Relaxed structures from a DFT study of a free-standing 0.46 nm diameter [100] nanowire of W2N (I41/amd); 6 atoms per repeat

They can include metastable forms, forms that only their symmetry keeps from distorting, and reference structures, such as a clean host or a free molecule. Many lattices were held, and may come from another functional.

A wire (2 N and 4 W atoms), relaxed in PBEsol:
6
Lattice="4.2964 0 0 0 14.3 0 0 -7.15 12.3842" pbc="T F F"
N 2.148 4.322 5.002
W 0 4.102 5.329
W 2.148 2.302 5.49
W 0 2.302 6.894
W 2.148 4.102 7.055
N 0 4.322 7.382

A wire (2 N and 4 W atoms, spin-polarized), relaxed in r2SCAN:
6
Lattice="4.2964 0 0 0 14.3 0 0 -7.15 12.3842" pbc="T F F"
N 2.148 4.321 4.992
W 0 4.103 5.319
W 2.148 2.301 5.498
W 0 2.3 6.886
W 2.148 4.103 7.065
N 0 4.321 7.392
